DFT results

amorphous SiO2 with 4.1 OH per nm², band of the O-H stretch of OH bonded to Si (one mode per cell) at the reacting site after the step O-H* + O-SiMe2(NMe2)* → (O)2SiMe2* + HNMe2 (earlier: SiMe2(NMe2)2 binds at O-H and loses NMe2 as HNMe2), 1.5 nm² cell by r²SCAN+rVV10 (remark: such values missed their lab check in r2SCAN+rVV10; one small patch, and a learned potential made the glass; the product may have lower forms) → harmonic wavenumber 3841 cm-1, anharmonic wavenumber (Morse estimate) 3653 cm-1, harmonic wavenumber with D in place of H 2797 cm-1